r2SCAN with HSE06 band edges gives the fluorine vacancy (VF) in orthorhombic Ba$_2$BN$_2$F (Pnma) an E$_{ZPL}$ (hole capture, initial charge 0) of 2.25 eV, a Franck–Condon relaxation energy on hole trapping by the 0 charge state of 0.73 eV, a ⟨ħω⟩ (h⁺ capture, initial q = 0) of 35 meV, a lower bound on the HR factor for hole capture at charge 0 of 20.6, a classical barrier for nonradiative hole capture in charge state 0 of 0.79 eV and a peak photon energy emitted if hole capture by the 0 charge state is radiative of 1.52 eV.
HSE06 predicts that the (1 1 0) tetragonal MgBeSn$_2$As$_4$ surface (I-4) (top layer As, then MgSn, from the bulk band edges) has an ionization energy of 5.14 eV.